DFT results

Task: estimate the GGA-PBEsol result for the band of the antisymmetric Mo-Cl stretch of Cl bonded to Mo (one mode per cell) at the reacting site before the step O-MoCl4* + H2S → O-MoCl3(SH)* + HCl (earlier: MoCl5 binds at O-H and loses Cl as HCl) on α-cristobalite SiO2(101) with 4.9 single silanols per nm² (1.6 nm² cell) (remark: such values missed their lab check in r2SCAN+rVV10).
Answer: harmonic wavenumber 434 cm-1

Q: What does rev-vdW-DF2 give for the band of the antisymmetric C-H stretch of CH3 bonded to In (4 modes per cell) at the reacting site after the step InMe3 → InMe2* + Me* on Ru(0001)-(2×2)-O (hcp hollow, 1/4 ML) (cell covering 1.0 square nanometres) (remark: such values missed their lab check in r2SCAN+rVV10; the product may have lower forms)?
A: The harmonic wavenumber (intensity-weighted mean) is 3054 cm-1.